gas-phase reaction Ru(EtCp)2 → Ru(EtCp) + EtCp | PBE0-D3(BJ) (remark: not checked against measurements) | reaction enthalpy at 298 K: 571.4 kJ/mol | reaction entropy at 298 K and 1 bar: 237 J/(mol K)
gaseous LaCp2⁺, cation of: bis(cyclopentadienyl)lanthanum | ωB97M-V//ωB97X-D3(BJ) | ground-state spin multiplicity: 1
amorphous In-Ga-Zn oxide (In:Ga:Zn = 1:1:2), O atom (bonded to 1 In, 1 Ga and 1 Zn; 3.45 Å from the defect) at interstitial H (charge +1; as a hydroxyl; nearest metals Ga at 2.4 Å, Zn at 2.5 Å, Zn at 2.6 Å, Zn at 2.8 Å and Ga at 2.9 Å) | r2SCAN (remark: such values missed their lab check; a learned potential made the glass) | quadrupole coupling C_Q of ¹⁷O: 4.49 MHz | field-gradient asymmetry η: 0.26
c-elemental silicon, vacancy next to interstitial F, charge 0, spin 1/2, about Cs symmetry, nucleus: Si with 4 Si at 2.34 to 2.37 Å, 6.06 Å from the atom with the most spin, mean of 2 alike | DD-PBE0 on HSE06 geometries (remark: the isotropic part lacks core polarization) | isotropic ²⁹Si hyperfine coupling a: -13.3 MHz | axial ²⁹Si hyperfine coupling b (A∥ = a + 2b): -2.32 MHz
gaseous Ru(allyl)Cl(CO)3⁺, doublet, cation of: (allyl)tricarbonylchlororuthenium | ωB97X-D3(BJ) | Hirshfeld spin population on the allyl ligand: 0.12 | Hirshfeld spin population on the Cl atom: 0.27 | lowest Hirshfeld spin population on one carbonyl ligand: 0.00 | highest Hirshfeld spin population on one carbonyl ligand: 0.06
Y + Xe system (two neutral atoms in free space), lowest electronic state found, classical scattering by the repulsive part of the potential, Y striking Xe at rest, by laboratory energy | scalar-relativistic r2SCAN (remark: not checked against measurements) | nuclear stopping cross section (at 168 eV): 491 eV Å² | nuclear stopping cross section (at 503 eV): 881 eV Å² | nuclear stopping cross section (at 1677 eV): 1550 eV Å² | nuclear stopping cross section (at 5031 eV): 2470 eV Å²
gas-phase reaction Hf(NH2)(NMe2)3 → Hf(NMe2)3 + NH2 | r2SCAN-D4//PBE0-D3(BJ) (remark: not checked against measurements) | bond dissociation enthalpy at 298 K: 421.6 kJ/mol
fluorinated m-ZrO2(-111), F areal density 18.0 × 10¹⁴ cm⁻², reaction Zr(HCOO)3* + F* → Zr vacancy + ZrF(HCOO)3(g) at a top Zr atom (originally bonded to already come out onto the surface, 6.4 Å from its site, and has 6 F), in a rebuilt form of the surface, 1.33 nm² cell | RPBE//r2SCAN+rVV10 (remark: not checked against measurements; includes a rearrangement of the surface; the surface has many rebuilt forms, and lower ones may exist; the surface is metastable, as it has a lower form) | desorption energy of the etch product: 0.00 eV
the gas-phase dissociation TaF3Cl → TaF2Cl + F | PBE0-D3(BJ)//ωB97X-D3(BJ) (remark: not checked against measurements) | bond dissociation energy at 0 K: 5.76 eV
single Au adatom at a B-type step on Au(111) | r2SCAN+rVV10 (remark: this method missed its lab check on metal adatoms) | adsorption energy at the step's foot, from the free atom (negative if bound): -3.587 eV
acac_ad + CH3OH_ad → Hacac_ad + CH3O_ad on the (111) surface of Mo, Hacac: acetylacetone (enol), acac: acetylacetonate | rev-vdW-DF2 (remark: not checked against measurements) | reaction energy (each species adsorbed separately): -0.02 eV
L12 Al3Sc(111) / Si-terminated fluorite CoSi2(111) junction, listed from the bottom up, matched at 3:7 surface cells, strained by up to 0.3%, each crystal's close-packed rows turned from the last one's by 11° | r2SCAN (remark: an idealized interface) | interlayer spacing (between the lower Al3Sc and the upper CoSi2): 2.11 Å | shortest Al-Si distance (between the lower Al3Sc and the upper CoSi2): 2.48 Å | shortest Al-Co distance (between the lower Al3Sc and the upper CoSi2): 2.66 Å | shortest Sc-Si distance (between the lower Al3Sc and the upper CoSi2): 2.53 Å | shortest Sc-Co distance (between the lower Al3Sc and the upper CoSi2): 2.91 Å
4H-carborundum, Mg atom occupying a Si lattice site, 4H polytype, charge 0, spin 1, on the quasi-cubic site of Si, about Cs symmetry, nucleus: C with 3 Si at 1.84 to 1.85 Å and 1 Mg at 2.11 Å, 3.47 Å from the atom with the most spin, mean of 2 alike | PBEsol on HSE06 geometries | isotropic ¹³C hyperfine coupling a: 9.56 MHz | axial ¹³C hyperfine coupling b (A∥ = a + 2b): 13.1 MHz | net spin on the atom (in its Voronoi cell): 0.295 electrons
the reaction AlBrI3* → AlBrI2* + I* on Al-terminated Al3Ta(110) | rev-vdW-DF2 (remark: this method missed its lab check; a bond is so stretched that an adsorbate may be little more than its pieces; an earlier saddle may be higher) | activation barrier from the adsorbed reactant: 0.06 eV
an N vacancy near the interface of Si3N4 on the polar faces of GaN, 3.3 Å into the GaN from interface 2, the N face, (000-1), of GaN against Si3N4, at a site bonded to 4 Ga | HSE06 (remark: one site in one model; this method missed its lab check) | isotropic Ga-69 hyperfine coupling of the atom with the most spin (charge state +2): 224.2 MHz
orthorhombic titanium monosilicide (TiSi) in Pnma, (101) facet, outer planes as cut: Si/TiSi/Ti/Ti at depths of 0.0/0.4/1.4/1.8 Å, axes: 6.5 × 3.6 × 5.0 Å | RPBE//rev-vdW-DF2 (remark: not checked against measurements) | surface energy: 2.2 J/m²